First-principles data

Compound  System  Theory  Remark  Result
5-atom antimony cluster on the (111) surface of silicon, each top Si atom capped by one H  putative global minimum, unreacted with the surface  r2SCAN+rVV10  this method missed its lab check; rests on an intact structure that is metastable against reacting with the surface  binding energy per atom relative to isolated adatoms (positive = bound) 2.06 eV; energy to remove one atom from the cluster as an isolated adatom 1.50 eV; E_b = (E_slab + n E_atom − E_cluster/slab)/n 2.22 eV; fragmentation energy, N → 3 + 2 atoms, both fragments adsorbed 2.47 eV
2-atom Sb cluster on the bare TiN(100) surface  putative global minimum, unreacted with the surface  PBEsol  the same calculation in r2SCAN+rVV10 missed its lab check  binding energy per atom relative to isolated adatoms (positive = bound) -0.15 eV; energy to remove one atom from the cluster as an isolated adatom -0.31 eV; E_b = (E_slab + n E_atom − E_cluster/slab)/n 2.65 eV